Calculated properties

Task: estimate the DFT-r2SCAN result for a Zn atom (bonded to 5 O; to 4 O without the defect; 2.57 Å from the defect) at an O vacancy holding two H (charge +2; as one H on metal and a hydroxyl; the missing O was bonded to 2 In and 2 Zn; nearest metals Zn at 1.9 Å, Zn at 1.9 Å, In at 2.6 Å, In at 2.9 Å and Zn at 3.3 Å) in amorphous In-Zn oxide (In:Zn = 1:5) (remark: not checked against measurements; a learned potential made the glass; without the cell's charged background, about 0.2 eV higher per unit of positive charge; with the core hole its sign may differ).
Answer: ΔEB(Zn 1s, initial state) with respect to the pristine-film Zn average -0.16 eV and initial-state chemical shift of the Zn 1s XPS binding energy from the same atom's defect-free value 0.07 eV

Task: estimate the HSE06 ΔSCF on r2SCAN+rVV10 geometries result for a Ru atom (in O3Ru; bonded to 3 O, and to Ge of the surface) of reacted RuO4 (split into O2Ru (on Ge and Si), O (on Si) and O (on Ge and Si)) on OH/H-terminated Si₀.₅Ge₀.₅(100) (OH on Si and H on Ge of each dimer, alternating sides along the row) (coverage 0.82 per nm²) (remark: not checked against measurements; one random arrangement of the alloy; other products may be lower; less sure, as electrons probably drifted into a level that the hole pulls down; less sure for a transition metal in a compound).
Answer: Ru 3d5/2 BE shift from Ru with 4 bonded O neighbors in RuO₄ vapor -9.97 eV

Q: What does HSE06 + a hydrogenic model with r2SCAN's band mass give for the point defect Sn(Ga) in GaAlSb₂ (space group P4̄m2) (an ordered alloy) (remark: spin-orbit coupling matters here, and is left out; not converged with the cell's size; this method missed its lab check)?
A: The E(+1/0) - E_VBM is 1.08 eV and the donor ionization energy (+1/0) is 0.01 eV.

Task: estimate the PBEsol ΔSCF on r2SCAN+rVV10 geometries result for a C atom (bonded to 3 H and O; one of 3 alike) of intact adsorbed Si(nPr)(OMe)3 on bare Cu(111) slab (coverage 0.67 per nm²) (remark: not checked against measurements).
Answer: core-level C 1s binding-energy shift (relative to C bonded to 3 H and O in gaseous Si(nPr)(OMe)3, a mean over 3 such atoms, after adding the adsorbate-free surface's work function) -0.80 eV

Q: What does DFT-r2SCAN give for Si on In's site next to a vacancy of Ga in CuAu-I ordered InGaAs2 (space group P-4m2) (In and Ga in alternate (001) planes (the real alloy is mostly random), charge -2, C1 symmetry, local vibrational mode: the highest of 3)?
A: The mode kinetic energy fraction on the defect Si is 0.83, the modal KE fraction (As neighbour, 2.37 Å from defect Si) is 0.11, the modal KE fraction (As neighbour, 2.42 Å from defect Si) is 0.04 and the polar angle θ of the displacement relative to c (defect Si) is 42 °.

Q: What does rev-vdW-DF2 give for the reaction Si2H6* → 2 SiH3* on Ni/Si-terminated NiSi(111) precovered with 1.7 CH2CHCH2 per nm² (1.16 nm² cell) (remark: not checked against measurements; an adsorbed state may be short-lived; it may split as it lands)?
A: The ΔE_rxn (species adsorbed separately) is -1.37 eV.

Q: What does DFT-HSE06 give for the Al(Si)–V(O) complex in alpha-quartz SiO₂ (space group P3₂21) (net spin 1 μB at charge 0 and 0 μB at charge -1) (remark: one charge is never the lowest (negative U); such values missed their lab check)?
A: The Franck–Condon shift dFC in charge state 0, from the geometry of charge state -1 is 1.73 eV, the S (q = 0, from the q = -1 geometry) is 43, the ħω_eff, charge state q = 0, along the 0/-1 configuration coordinate is 35 meV, the Franck–Condon shift dFC in charge state -1, from the geometry of charge state 0 is 2.17 eV, the S (q = -1, from the q = 0 geometry) is 37 and the ħω_eff, charge state q = -1, along the 0/-1 configuration coordinate is 53 meV.

Q: What does HISS give for an O dangling bond (backed by one Si) with added OH near the interface of SiO2 on Si0.75Ge0.25(001) strained to Si (5.4 Å into the amorphous SiO2 from interface 1) (remark: one site in one model; the site was built around H, so may be tight; a lower structure may be missing; not checked against measurements)?
A: The passivation reaction energy (negative = exothermic) with O₂ and H₂ molecules as reservoirs, EF at mid-gap of Si₀.₇₅Ge₀.₂₅ is -1.06 eV and the ΔE_pass for H₂O → 1/2 H₂ passivation (exothermic < 0), EF at midgap of Si₀.₇₅Ge₀.₂₅ is 1.70 eV.

Q: What does PBE0-D3(BJ)//ωB97X-D3(BJ) give for the gas-phase reaction of (η5-C5H5)In with CH₃SH to form In(CH₃S) and C5H6?
A: The 298 K reaction enthalpy is 46.5 kJ mol⁻¹.

Q: What does LAK on r2SCAN geometries give for a Zn atom (bonded to 4 O; 3.94 Å from the defect) at interstitial H (charge -1; as a hydroxyl; nearest metals Zn at 2.5 Å, Zn at 2.5 Å, Zn at 2.7 Å, Ga at 2.8 Å and In at 3.1 Å) in amorphous oxide with a metal composition of In:Ga:Zn = 1:1:2 (remark: such values missed their lab check; a learned potential made the glass; it may ionize in a larger cell; metals trap two of the electrons, and in HSE06 such forms are almost never as stable as charge +1; includes a lasting rearrangement of the glass)?
A: The C_Q (e²qQ/h) of ⁶⁷Zn is -19.9 MHz.

Task: estimate the rev-vdW-DF2 result for the band of the O-H stretch of weakly hydrogen-bonded OH bonded to two Al (the lower in wavenumber of 2 such; 2 modes per cell) at the reacting site after the step Ru(chd)(CO)3 → Ru(chd)(CO)2* + CO (chd = 1,3-cyclohexadiene) on hydroxyl-covered (0001) face of alpha-Al₂O₃ with 15.3 bridged OH groups/nm² (1.4 nm² cell) (remark: the product may have lower forms).
Answer: average length of the stretching bonds 0.973 Å

Q: What does DD-PBE0 on HSE06 geometries give for the La(Zr)–La(Zr) complex in HfZrO₄ (space group Pc) (polar orthorhombic phase, Hf and Zr in alternate (001) planes, charge -1, spin 1/2, about C1 symmetry, nucleus: Zr with 7 O at 2.02 to 2.28 Å, 2.12 Å from the atom with the most spin) (remark: this charge is never the stable one; the isotropic part is numerically unsure by about 3 MHz; the isotropic part lacks core polarization)?
A: The ⁹¹Zr isotropic hyperfine coupling constant is 14.8 MHz.

Q: What does PBEsol ΔSCF on r2SCAN+rVV10 geometries give for a Mo atom (bonded to 6 C, and to Ga of the surface) of intact adsorbed Mo(CO)6 on pristine β-Ga₂O₃(010) (coverage 0.73 per nm²) (remark: not checked against measurements; the surface is metastable, as it has a lower form; less sure for a transition metal in a compound)?
A: The core-level Mo 3d5/2 binding-energy shift relative to Mo bonded to 6 C in gaseous hexacarbonylmolybdenum is -0.02 eV.

Q: What does RPBE//r2SCAN+rVV10 give for the etch step F2(g) → 2 F (together on a further Ge), with the surface's Ge-Ge parted (the first reaction of F2 near the Ge-Ge dimer bond of (*Ge)2(*GeH)GeF) on H-terminated Ge(100)-(2×1) (one H per dimer atom) (1.28 nm² cell) (remark: not checked against measurements)?
A: The reaction energy from separated reactants to product is -3.59 eV.

Q: What does HSE06 on r2SCAN geometries give for an H atom (of a hydroxyl; nearest O at 1.016 and 1.62 Å; its O has Zn at 2.09 Å (which has 4 O), In at 2.19 Å (5 O), In at 2.28 Å (5 O)) at interstitial H (charge -1; as a hydroxyl; nearest metals Zn at 2.5 Å, In at 2.7 Å, In at 2.9 Å, In at 2.9 Å and In at 3.1 Å) in amorphous In-Zn oxide (In:Zn = 5:1) (remark: such values missed their lab check, which had only other elements; a learned potential made the glass; it may ionize in a larger cell; metals trap two of the electrons, and in HSE06 such forms are almost never as stable as charge +1; includes a lasting rearrangement of the glass)?
A: The ²H C_Q is 0.166 MHz and the quadrupolar asymmetry is 0.03.

Q: What does ωB97M-V/SMD//B3LYP-D4 with 12 explicit outer waters and a learned potential's vibrations give for the aqueous conversion of [Fe(C2HO4)(H2O)4]⁺ (octahedral, quintet, ligand bound by 2 carboxyl O, protonated at carboxyl O) to [Fe(C2HO4)(H2O)5]⁺ (octahedral, quintet, ligand bound by 1 carboxyl O, protonated at carboxyl O) (balanced by liquid water; ligand, in any protonation state: oxalate) (remark: not checked against measurements; unsure by about 10 kJ/mol)?
A: The standard Gibbs energy change at 25 °C is 6.0 kJ mol⁻¹.

Q: What does DFT-HSE06 give for the point defect W(Sb) in antimonselite (Sb₂Se₃) (on the 4c site with 5 Se neighbours at a mean 2.84 Å) (remark: this charge state isn't settled)?
A: The r_min(W–Se), charge state q = +3 is 2.27 Å, the displacement of W from the lattice site in charge state +3 is 0.73 Å, the r_min(W–Se), charge state q = +2 is 2.27 Å, the displacement of W from the lattice site in charge state +2 is 0.78 Å, the r_min(W–Se), charge state q = 0 is 2.47 Å and the displacement of W from the lattice site in charge state 0 is 0.29 Å.

Task: estimate the HSE06 on r2SCAN geometries result for MgZnO2 (Pmc21) with Sb on 6.25% of the Zn sites (1.3×10²¹ cm⁻³) (ordered alloy, periodic array of neutral dopants, at the undoped r2SCAN lattice, site symmetry m, no spin-orbit coupling) (remark: not checked against measurements).
Answer: calculated energy gap of the pure host crystal 3.844 eV

Task: estimate the r2SCAN+rVV10//rev-vdW-DF2 result for solid Au(CNtBu)(CF3) (CF3 has SMILES F[C-](F)F) (molecular crystal, space group P21/c, 8 formula units per primitive cell, an ordered model of a disordered crystal) (remark: the same calculation in rev-vdW-DF2 missed its lab check on differences between like compounds; melting and decomposition are ignored; a very soft mode may overstate the entropy and pressure).
Answer: vapour pressure at 25 °C expressed as log₁₀(p/Pa) -5.2, vapour pressure at 75 °C expressed as log₁₀(p/Pa) -2.2, vapour pressure at 125 °C expressed as log₁₀(p/Pa) 0.0, vapour pressure at 175 °C expressed as log₁₀(p/Pa) 1.6 and T_sub(P_vap = 1 Torr) 465 K

Task: estimate the DFT-r2SCAN result for a Zn atom (bonded to 5 O; 2.34 Å from the defect) at interstitial H (charge +1; as a hydroxyl; nearest metals Zn at 2.3 Å, In at 2.6 Å, Ga at 2.8 Å, Zn at 2.9 Å and Ga at 2.9 Å) in amorphous In-Ga-Zn oxide (In:Ga:Zn = 1:3:2) (remark: not checked against measurements; a learned potential made the glass; includes a lasting rearrangement of the glass; without the cell's charged background, about 0.2 eV higher per unit of positive charge; with the core hole its sign may differ).
Answer: ΔEB(Zn 1s, initial state) with respect to the pristine-film Zn average -0.40 eV and initial-state chemical shift of the Zn 1s XPS binding energy from the same atom's defect-free value -0.34 eV

Q: What does r2SCAN molecular dynamics give for the recoil ejection of S from the surface of 2D MoS₂ (one layer) with added O at 5.7 nm⁻² (kick along the outward normal to the S atom, which has 2 S-Mo and 1 S-S bonds to the surface and lies 4.55 Å below the highest atom, 1.40 nm² cell at 0 K, one trajectory after a recoil of 6.802 eV)?
A: The ΔE_pot at 8.56 fs is 1.15 eV, the ΔE_pot at 18.58 fs is 2.89 eV, the ΔE_pot at 28.56 fs is 3.86 eV, the ΔE_pot at 42.61 fs is 4.48 eV, the ΔE_pot at 58.8 fs is 4.72 eV and the ΔE_pot at 76.29 fs is 4.63 eV.

Task: estimate the DFT-r2SCAN result for Y,H-codoped t-ZrO₂ (P42/nmc) with 6.25% Y on the cation sublattice and 3.12% H on the anion sublattice (stress-free, one quasi-random Zr30Y2O62H2 cell) (remark: not checked against measurements).
Answer: tr(ε∞)/3 5.04

Q: What does r2SCAN+rVV10 give for a C atom (bonded to 3 H and N; one of 6 alike) of intact adsorbed HfCp(NMe2)3 on a-HfO₂ with F coverage of 6.7 nm⁻² (coverage 0.84 per nm²) (remark: one small patch, and a learned potential made the glass; the surface is metastable, as it has a lower form)?
A: The smallest bond length d(C–H) is 1.09 Å, the longest C–H bond is 1.10 Å, the r(C-N) is 1.47 Å and the vertical offset Δz from the highest non-H atom of the pre-adsorption surface is -1.0 Å.

Task: estimate the ωB97M-V/SMD//B3LYP-D4 with 12 explicit outer waters and a learned potential's vibrations result for the aqueous conversion of [Sn(C3H3O4)(H2O)3]⁺ (seesaw, singlet, ligand bound by 1 carboxyl O, protonated at carboxyl O) to [Sn(C3H3O4)(H2O)4]⁺ (square pyramidal, singlet, ligand bound by 1 carboxyl O, protonated at carboxyl O) (balanced by liquid water; ligand, in any protonation state: malonate) (remark: not checked against measurements; unsure by about 10 kJ/mol).
Answer: standard Gibbs energy change at 25 °C 19.0 kJ mol⁻¹

Task: estimate the RPBE result for an ordered alloy with Cl on 1 of 8 N sites in TiN (space group Fm-3m) (neutral Ti8N7Cl cell of symmetry Fm-3m, in tension along [100], other stresses relaxed).
Answer: true tensile stress σ at ε = 15% 21.4 GPa, true tensile stress σ at ε = 17.5% 21.2 GPa and true tensile stress σ at ε = 20% 20.7 GPa

Q: What does HSE06 + one-dimensional multiphonon theory give for Mo on Al's site in wurtzite AlN (space group P63mc) (net spin 3 μB at charge 0 and 4 μB at charge -1, in a metastable form at charge 0) (remark: such values missed their lab check badly, and real capture can be far faster)?
A: The electron trapping cross-section at 300 K, direct multiphonon mechanism, trap charge 0 before capture is 1.7e-16 cm², the electron trapping cross-section at 150 K, direct multiphonon mechanism, trap charge 0 before capture is 1.8e-16 cm², the electron trapping cross-section at 450 K, direct multiphonon mechanism, trap charge 0 before capture is 2.1e-16 cm², the electron trapping coefficient at 300 K via direct multiphonon emission, trap charge state 0 prior to capture is 3.7e-09 cm³/s and the activation energy of the electron capture cross-section near 300 K, charge state 0 is 0.01 eV.

Q: What does ωB97M-V//ωB97X-D3(BJ) give for the gas-phase reaction SiCl₂F₂ + HF → SiClF₃ + HCl?
A: The ratio of the Eckart tunneling-corrected to the uncorrected rate constant for the highest TS at 100 °C is 1.4, the ratio of the Eckart tunneling-corrected to the uncorrected rate constant for the highest TS at 200 °C is 1.3, the ratio of the Eckart tunneling-corrected to the uncorrected rate constant for the highest TS at 300 °C is 1.2 and the ratio of the Eckart tunneling-corrected to the uncorrected rate constant for the highest TS at 400 °C is 1.1.

Q: What does DFT-r2SCAN give for a Ga atom (bonded to 5 O; 3.09 Å from the defect) at interstitial H (charge -1; as a hydroxyl; nearest metals Ga at 2.3 Å, Ga at 2.5 Å, Ga at 2.6 Å, Ga at 2.7 Å and Ga at 2.9 Å) in amorphous In-Ga-O with In:Ga = 1:5 (remark: such values missed their lab check; a learned potential made the glass; metals trap two of the electrons, and in HSE06 such forms are almost never as stable as charge +1; includes a lasting rearrangement of the glass)?
A: The C_Q (e²qQ/h) of ⁷¹Ga is -18.6 MHz and the quadrupolar asymmetry is 0.77.

Task: estimate the r2SCAN with semicore states result for an O atom (bonded to 3 In and 2 Zn at 1.95 to 2.48 Å) in amorphous In-Zn-O with In:Zn = 1:2 (defect-free, quenched sample 7) (remark: such values missed their lab check; a learned potential made the glass).
Answer: ¹⁷O QCC (C_Q) 2.16 MHz

Q: What does DFT-r2SCAN give for the point defect Pdᵢ in MgZn₇Se₈ (space group F4̄3m) (an ordered alloy)?
A: The r_min(Pd–Zn), charge state q = +2 is 2.68 Å and the r_min(Pd–Zn), charge state q = 0 is 2.48 Å.

Task: estimate the PBE0-D3(BJ)/SMD//B3LYP-D4 result for the aqueous Ge(SiH₃)₃-OH + F⁻ reaction (Ge–O cleavage, SiGe cluster model) (3 further explicit waters, etchant at 1 mol/L, associative path) (remark: this method missed its lab check; in ωB97M-V/SMD it lies below a neighboring minimum, so is no barrier from that side).
Answer: free energy of the hydrogen-transfer transition state TS2 with respect to the isolated reactants at 25 °C 69.2 kJ mol⁻¹ and Gibbs energy of the third activated complex (breaking of the Ge-O bond and transfer of H) minus that of the separated reactants at 25 °C 79.8 kJ mol⁻¹

Task: estimate the r2SCAN+rVV10 result for the reaction Si-H* + Ti(NMe2)4 → Si-NMe2* + TiH(NMe2)3 (ligand's swap with surface hydrogen) on H-terminated Si(100)-(2×1) with one H per dimer atom (1.18 nm² cell) (remark: not checked against measurements).
Answer: barrier height ΔE‡ referenced to the adsorbed reactant state 0.93 eV, energy of the activated complex with the isolated reactants taken as zero 0.26 eV, reverse barrier from the adsorbed products 0.41 eV and overall activation energy (maximum energy increase from any state to any later state, including desorption) 1.13 eV